DFT results

| Compound | Symmetry | System | Functional | Calcium-43 NQCC [MHz] | Spin density integrated over the atom's Voronoi cell [electrons] |
|---|---|---|---|---|---|
| wurtzite AlN | P6<sub>3</sub>mc | Ca<sub>Al</sub>-Ge<sub>Al</sub> pair, charge +1, spin 1/2, about C1 symmetry, nucleus: Ca with 5 N at 2.17 to 2.90 Å, part of the defect, 2.21 Å from the atom with the most spin | r2SCAN on HSE06 geometries | -3.20 | 0.048 |